| compound | case | functional | remark | passivation energy (negative if exothermic) relative to molecular O2, for EF at the 4H-SiC mid-gap [eV] | passivation reaction energy (negative if exothermic) from H2O, releasing H2 (Fermi level at mid-gap of 4H-SiC) [eV] |
|---|---|---|---|---|---|
| a Si dangling bond (backed by three C) with added O near the interface of SiO2 on the polar faces of 4H-SiC (model 3) | 0.7 Å into the 4H-SiC from interface 1, the Si face, (0001), of 4H-SiC against SiO2 | r2SCAN meta-GGA | one site in one model; the site was built around H, so may be tight; a lower structure may be missing; not checked against measurements | -3.13 | -0.64 |